Calculated properties

## Ba2Ir2BGe2 [C2/m], (010) surface, 6.4 Å film
r²SCAN+SOC results
work function: 3.07 eV